First-principles data

F–H bond scission of HF* to F* + H* over Ru(0001) / RPBE//rev-vdW-DF2 (remark: not checked against measurements) / reaction energy (each species adsorbed separately) -0.57 eV
the reaction Mo(C6H6)* + O* → Mo* + cyclo[CH(O)CHCHCHCHCH]* on Mo(110) / r2SCAN+rVV10//rev-vdW-DF2 (remark: this method puts whole depositions too far uphill) / reaction energy (each species adsorbed separately) 1.97 eV